* dititanium nitride (Ti2N) (space group P4_2/mnm), interstitial phosphorus diffusion, kick-out configuration with P in place of N at the energy minimum, transport along the fastest axis [001], PH3/H2 atmosphere with 1 bar of each gas, hypothetical dilute solution with no compound forming: RPBE + harmonic transition-state theory on rescaled r²SCAN geometries and vibrations (remark: not checked against measurements; the lowest interstitial has a host atom off its site, which may take a high barrier to reach; in the undisturbed crystal it would dissolve less, bind to vacancies more strongly and perhaps move faster; one saddle of the network is mostly a move of host atoms, with an assumed prefactor; a lower path may have been missed; reaching this path from the most stable site may cost more) log₁₀ of the permeability Φ (atoms m⁻¹ s⁻¹) at 100 °C 2.7, log₁₀ of the permeability Φ (atoms m⁻¹ s⁻¹) at 400 °C 11.3, log₁₀ of the permeability Φ (atoms m⁻¹ s⁻¹) at 800 °C 15.3